At the HSE level, the rubidium mercury nickel chloride Rb2HgNiCl6 in I4/mmm shows a computed E_gap of 2.1 eV.